Calculated properties

1. C2H8ClNOGe (space group P-1), at 3 GPa: DFT-LDA conduction-band effective mass 1.13 m_0
2. Ca4Ni4Pb (space group C2/m): PBEsol+DMFT largest screened d-shell local moment in the paramagnetic phase 0.097 μB, largest equal-time local magnetic moment of any d shell 0.924 μB, mass enhancement m*/m 1.335
3. spinel cadmium indate (space group Fd-3m), at 8 GPa: HSE06 hybrid DFT computed lowest direct bandgap 2.835 eV
4. Zr2CoNi (space group Amm2), -3% uniaxial strain along [001]: vdW-DF-C09 computed band gap 0.00 eV
5. Fe2Ir4Cu3 (space group C2/m): HISS computed band gap 0.00 eV
6. V3W3Sb2 (space group R32): DFT (PBEsol) volume per atom 15.4 Å3/atom
7. HfTi4MoSi4 (space group P4/m), -1.2% uniaxial strain along [110]: OFR2 mean density of states in a window of roughly ±0.2 eV centred on EF 0.477 states/eV per atom
8. ordered K2Cd0.5Zn0.5Sn (space group C2/m), C2/m order with 33% unlike pairs: r2SCAN meta-GGA volume per atom 36.6 Å3/atom
9. LiCa2AgP2 (space group P-6m2): AM05 elastic stiffness constant C33 77.76 GPa, elastic stiffness constant C44 38.91 GPa, Poisson's ratio (Voigt–Reuss–Hill average) 0.224, longitudinal wave velocity of the polycrystalline aggregate 5.645 km/s, transverse acoustic velocity vT in polycrystalline form 3.367 km/s, θD from elastic constants 411.5 K
10. ordered In2S2Se0.5Te0.5 (space group C2/m): WC mean density of states in a window of roughly ±0.2 eV centred on EF 0.408 states/eV per atom
11. BaFeSeO6 (space group P312): HSE06 hybrid DFT directionally averaged hole effective mass (harmonic mean) 2.374 m_0, maximum site-projected spin moment 1.946 μB
12. PtPd5 (space group P-62m): EAM (force field) lowest zone-centre optic mode frequency (negative when imaginary) 80.31 cm^-1
13. CrFe5Al2 (space group I4/mmm): PET-OMat-S (machine-learned potential) lowest zone-centre optic mode frequency (negative when imaginary) 185.1 cm^-1
14. Sr3HfTiO7 (space group I4mm), +1.5% biaxial strain in the (110) plane: r2SCAN meta-GGA computed lowest direct bandgap 2.544 eV
15. CaScMn2Ge2 (space group P-3m1), spins up-up-down: WC mean density of states in a window of roughly ±0.4 eV centred on EF 0.838 states/eV per atom, degree of spin polarisation around EF -18.72 %, maximum site-projected spin moment 3.001 μB, relative total energy (ferromagnetic start = 0) 29.54 meV per Mn atom
16. ordered Al0.5In0.5N (space group P3m1): DFT-LDA volume per atom 12.5 Å3/atom
17. SrMoSe4 (space group I41/amd): DFT (PBEsol) volume per atom 31.9 Å3/atom
18. V6RhGa (space group Pm-3), -2.25% biaxial strain in the (110) plane: r2SCAN meta-GGA crystal density 7.589 g/cc, mean nearest-neighbour (NN) spacing 2.403 angstrom, minimum first-shell distance around Ga 2.617 angstrom, maximum first-shell Ga–neighbour separation r_max 2.686 angstrom, lattice strain perpendicular to the (110) planes 2.100 %
19. ordered SnZnTe0.5S0.5Se (space group P3m1), at 4 GPa: DFT-LDA computed band gap 0.00 eV
20. Fe4CoAl2 (space group R-3m): r2SCAN meta-GGA mean density of states in a window of roughly ±0.2 eV centred on EF 0.570 states/eV per atom, degree of spin polarisation around EF -35.37 %, maximum site-projected spin moment 2.645 μB
21. HfZrNi2Au (space group Cmmm): WC+SOC computed band gap 0.00 eV
22. titanium orthosilicate (space group I41/a), +4.5% uniaxial strain along [110]: DD-r2SCANH computed lowest direct bandgap 4.157 eV
23. Ca2OF2 (space group P-3m1): DFT-LDA total (electronic + ionic) dielectric constant 10.5
24. La2Pd4Al3Si (space group P-4m2), +1.6% biaxial strain in the (100) plane: PET-MAD-S 1.6 (machine-learned potential) strain energy per atom 4.831 meV per atom, average in-plane stress (σxx + σyy)/2 (tensile > 0) 2.437 GPa
25. Rh4BiP3S4 (space group R3), P1 order with 50% unlike pairs: B3PW91 computed band gap 2.04 eV
26. CaCoNiPb2 (space group P42/mmc): v2-sregTM total magnetic moment per atom 0.26 μ_B/atom
27. LiTiRhSn (space group F-43m): MACE-MPA-0 (machine-learned potential) longitudinal wave velocity of the polycrystalline aggregate 5.520 km/s, transverse acoustic velocity vT in polycrystalline form 2.818 km/s, θD from elastic constants 377.3 K
28. Ti2VSn (space group P42/mmc): r2SCAN+rVV10 formation energy -0.31 eV atom⁻¹
29. W2NbGe2 (space group P4/mbm): r2SCAN meta-GGA mean density of states in a window of roughly ±0.2 eV centred on EF 0.719 states/eV per atom
30. Ta6W5Nb (space group Immm), -1% biaxial strain in the (001) plane: DFT-LDA mean density of states in a window of roughly ±0.4 eV centred on EF 0.845 states/eV per atom
31. ScAlCl6, 2D form, +3% biaxial strain in its plane: r2SCAN meta-GGA ionization potential 8.52 eV
32. Y4PtGa3 (space group Imm2): BLYP (remark: doubtful: it includes the strain energy of another functional's geometry) formation energy -0.82 eV atom⁻¹